DFT results

Formula  Theory  Remark  Migration barrier of the Mo self-interstitial [eV]
volume diffusion of molybdenum in its own lattice  DFT-PBEsol  the same calculation in r2SCAN missed its lab check  0.03